{"formula": "orthorhombic Sr3SiO", "sg": "Imma", "xc": "DFT-r2SCAN", "formation enthalpy [eV/atom]": -1.5}
{"formula": "wurtz-kesterite Li2ZnGeSe4", "xc": "G₀W₀@r²SCAN, before the exciton", "computed fundamental gap from G0W0 without electron–hole interaction [eV]": 3.46}
{"formula": "tetragonal Rb2PtCl2F4", "sg": "I4/mmm", "xc": "r²SCAN+rVV10", "magnetization M [μB/atom]": 0.0}
{"formula": "rhombohedral TlInPb2", "sg": "R-3m", "xc": "isotropic Eliashberg theory in PBEsol", "Tc (isotropic Migdal–Eliashberg) [K]": 3.3}
{"formula": "orthorhombic BaIrGaGe2", "sg": "Imm2", "xc": "DFT-r2SCAN", "volume per atom [Å³ per atom]": 22}
{"formula": "hexagonal dysprosium orthogallate", "sg": "P6_3cm", "xc": "DFT-r2SCAN", "high-frequency dielectric constant": 3.93, "lowest zone-center optical phonon frequency [cm⁻¹]": 79, "maximum zone-center phonon frequency with LO-TO splitting [cm⁻¹]": 725, "average polar-mode frequency ⟨ω⟩ [cm⁻¹]": 302}
{"formula": "layered antiperovskite Li7O2Br3", "sg": "I4/mmm", "xc": "r²SCAN+rVV10", "computed band gap Eg [eV]": 5.3}
{"formula": "rhombohedral Pt2CuAu", "sg": "R-3m", "xc": "DFT-PBEsol", "electron-phonon resistivity at 300 K [micro-ohm cm]": 4}
{"formula": "tetragonal Ca3Cu2O4Br2", "sg": "I4/mmm", "xc": "r²SCAN, from the optical spectrum", "plasma frequency ωp of the free electrons [eV]": 3.01}
{"formula": "cubic La3Ce2Ru3Al2", "sg": "I2_13", "xc": "a learned potential, quasi-harmonic to first order, on a structure that the potential relaxed and DFT didn't", "coefficient of linear thermal expansion parallel to c at room temperature (machine learning force field) [ppm/K]": 7.2}
{"formula": "tetragonal Zn2GaSbN4", "sg": "I-4", "xc": "DFT-r2SCAN", "magnetization M [μB/atom]": 0.0}
{"formula": "LiSbS2", "sg": "P21/m", "xc": "r²SCAN+rVV10 with independent particles and HSE06's gap, where absorption reaches 1 per μm", "threshold energy hν for an absorption coefficient of 1 per micron [eV]": 1.07}